Simulation summary

TaZr$_3$C$_4$ (Cmmm, No. 65) by BLYP -> DOS near E$_F$ (about ±0.2 eV) 0.227 states/eV per atom
ZnMgTe$_2$ (P$\bar{4}$m2, No. 115), +0.5% equibiaxial strain in (100) by r²SCAN -> V/N 31.3 Å³ per atom
AlB$_4$P$_4$Sb (I$\bar{4}$, No. 82) by PET-OMat-S (machine-learned potential) -> isotropic shear modulus μ (Hill approximation) 94.13 GPa, E$_{VRH}$ 224.5 GPa, elastic stiffness c11 232.6 GPa, elastic stiffness c12 55.40 GPa, elastic stiffness c13 73.43 GPa, elastic stiffness c33 225.9 GPa
ZnPb$_3$SeTe$_3$ (Cm, No. 8) by GGA-PBEsol -> formation energy from the elements -0.34 eV atom⁻¹